Calculated properties

| Compound | Space group | System | Method | Remark | Vacuum work function [eV] |
|---|---|---|---|---|---|
| Ga2 Pt2 Rh1(10-10) slab | P-3m1 | 10.7 Å thick | DFT-HSE06 | - | 4.55 |
| MnCo | Pmma | (100) surface, 7.8 Å film | DFT-PBEsol | - | 5.35 |
| Ga5 Sr1(10-10) slab | P6/mmm | 11.8 Å thick | DFT-HSE06 | - | 4.05 |
| Nb2 S1(100) slab | P4/nmm | 5.0 Å thick | DFT (LDA) | - | 3.82 |
| Rh5 Si1 Zn4(110) slab | P4/mmm | 8.3 Å thick | DFT-HSE06 | - | 4.71 |
| Cr1 Ir1 Ti2(110) slab | Fm-3m | 8.6 Å thick | DFT-PBEsol | - | 4.61 |
| AlTiSiN | P63mc | (10-10) surface, 12.3 Å film | DFT-r2SCAN | doubtful: a label or description may not fit the structure that was computed | 3.74 |
| Mn4 Nb1 P2(001) slab | P4₂/mnm | 9.0 Å thick | r2SCAN+rVV10 | - | 4.55 |
| Ir1 O1 Sc3(10-10) slab | R-3c | 3.5 Å thick | r2SCAN+D3(BJ)-ATM | - | 2.79 |
| Ca1 Hf1 Ir1(100) slab | P4/nmm | 4.5 Å thick | DFT-r2SCAN | - | 2.62 |
| orthorhombic MoB(100) slab | - | 6.3 Å thick | DFT-PBEsol | - | 4.47 |
| Sc3SbSe2 | C2/c | (010) surface, 5.9 Å film | DFT-r2SCAN | - | 3.77 |
| WRu5 | - | (10-10) film, about 8 Å thick ({11-20} on the underlying hexagonal axes), with Co for the outermost Ru | DFT-r2SCAN | - | 4.74 |
| Ag1 Ir1 Sc1 Zr1(110) slab | F-43m | 7.0 Å thick | r2SCAN+SOC | - | 3.87 |
| Ag1 Cu9(101) slab | P4/m | 12.2 Å thick | SOGGA | - | 4.39 |
| Hf2 S1 Se5 Ta1 | Cm | freestanding sheet, N = 2 layers | HSE12s | doubtful | 5.03 |
| Rh5 Ti1(100) slab | Cmmm | 5.7 Å thick | r2SCAN+D3(BJ) | - | 4.67 |
| Ag4 Sb1 Sn1(110) slab | P4/mmm | 10.5 Å thick | DFT-HSE06 | - | 4.39 |
| Au2 Y1(001) slab | I4/mmm | 4.5 Å thick | DFT-PBEsol | - | 4.59 |
| Cr1 Fe2 Rh1(100) slab | I4/mmm | 5.4 Å thick | DFT-PBEsol | doubtful | 4.64 |
| Ca4Au2Ge | R-3m | (10-11) surface, 12.9 Å film | optB88-vdW | - | 1.91 |
| Au3 Zr1(100) slab | Pmmn | 12.0 Å thick | rev-vdW-DF2 | - | 4.87 |
| Fe1 Rh1 Ti4(110) slab | P4/mmm | 6.4 Å thick | DFT-PBEsol | - | 4.16 |
| Rh3 Ru4(0001) slab | P6₃/m | 4.3 Å thick | DFT-HSE06 | - | 5.16 |